First-principles data

1. VMo in P4/nmm, (001) slab, film 12.2 angstroms in thickness: PBEsol vacuum work function 4.14 eV
2. SrZn2Al6 in P4/mmm, La dopant on a Sr site, 1 in every 4 substituted: HSE06 (remark: doubtful: it includes the strain energy of another functional's geometry) ΔE_sub -0.78 eV
3. Na2TaVSe4 in P-6m2, (11-20) slab, film 6.9 angstroms in thickness: PBEsol specific surface energy 0.90 J m⁻²
4. HfPd8Al2 in Immm, (001) surface, 18.2 Å film: SOGGA DOS within ~0.2 eV of EF 0.329 states/eV per atom
5. kesterite Cu2ZnGeS4 in I-4, Si dopant on a Zn site, 1 in every 5 substituted: HSE06 ΔE_sub 3.65 eV
6. β-U2N3, (0001) slab, film 5.7 angstroms in thickness: MS1 vacuum work function 3.77 eV
7. Ni5Ge2 in Cccm: MS2 DOS within ~0.4 eV of EF 0.698 states/eV per atom
8. ordered Si0.25Ge0.75S in Cm: r²SCAN+D3(BJ) atomic volume 23.5 Å3/atom
9. In3Al2N3P2 in Cm: r²SCAN formation energy from the elements -0.45 eV per atom
10. HfS in I41md, (110) slab, film 3.6 angstroms in thickness: PBEsol (remark: doubtful) vacuum work function 3.29 eV
11. ZrIn2, (001)-oriented slab, around 14 angstroms thick, outermost indium swapped out for zinc: PBEsol vacuum work function 3.83 eV
12. Zr3Nb2N5 in C2/m, (110) slab, film 12.0 angstroms in thickness: r²SCAN vacuum work function 3.47 eV